{"formula": "NiCu6Zn", "sg": "P4/mmm", "xc": "BLYP", "DOS near EF (about ±0.2 eV) [states/eV per atom]": 0.346}
{"formula": "SrNiPb₃", "sg": "I4mm, #107", "xc": "r²SCAN", "DOS near EF (about ±0.2 eV) [states/eV per atom]": 0.387}